Calculated properties

* dissociation step *CHCHO → *HCO + *CH on the (0001) facet of Ru: non-spin-polarized r2SCAN+rVV10//rev-vdW-DF2 in VASP (remark: the same calculation in rev-vdW-DF2 missed its lab check; these minima needn't be the lowest) E_TS − E_min, with min the local minimum just before the transition state 0.392 eV, E_a,rev from the local minimum directly following the TS 0.667 eV
* the reaction Me-amd* → CH3NC(CH3)NCH2* + H* on IrAl(110), Me-amd: N,N'-dimethylacetamidinate: non-spin-polarized r2SCAN+rVV10//rev-vdW-DF2 in VASP (remark: the same calculation in rev-vdW-DF2 missed its lab check; these minima needn't be the lowest) E_TS − E_min, with min the local minimum just before the transition state 0.506 eV, E_a,rev from the local minimum directly following the TS 0.730 eV